Simulation summary

Task: estimate the AM05 result for Al1 As1 Ba2 O6 (#225) (remark: doubtful).
Answer: harmonic mean of the directional hole effective masses 1.007 m0

Q: What does WC give for In1 Pt1 Zr1 (#189)?
A: The electronic DOS in a window of about ±0.2 eV centered on the Fermi energy is 0.310 states/eV per atom.

Q: What does LDA give for SnTe (P42/mmc) (on the lattice of PtTe)?
A: The average Fermi velocity is 7.752 10⁵ m/s.

Q: What does r²SCAN+SOC give for Al3 Mn1 Rh2 (#123)?
A: The electronic DOS in a window of about ±0.2 eV centered on the Fermi energy is 0.315 states/eV per atom, the maximum local spin moment is 2.732 μB and the maximum magnitude of the site-projected orbital moment is 0.026 μB.

Q: What does PBEsol give for Mg5 Pd1 Sn1 (#123)?
A: The B_0 is 54 GPa.

Task: estimate the r²SCAN0 result for La4 O9 Sr3 (#155).
Answer: theoretical smallest valence-to-conduction band gap at the same k-point 5.526 eV

Q: What does optB86b-vdW give for Ba1 Cd1 In1 Pd1 (#160)?
A: The V/N is 28 Å^3/atom.

Q: What does r²SCAN give for Ag3 Au3 O4 (#166)?
A: The min. optical phonon freq. at Γ (imag. as negative) is 55.14 1/cm.